Computed values

compound & space group & theory & E$_f$ [eV/atom] \\
\hline
orthorhombic BAl$_3$P$_3$Sb & #38 & PET-OMat-S (machine-learned potential) & -0.3 \\
trigonal Ta$_2$TiSi$_3$C$_6$ & #156 & r²SCAN+D3(BJ) & -0.1 \\
tetragonal AlLa$_2$Y & #99 & MACE-MPA-0 (machine-learned potential) & -0.2 \\
monoclinic ordered Cs$_{0.5}$Rb$_{0.5}$BiS$_2$ & #5 & DFT (PBEsol) & -0.8 \\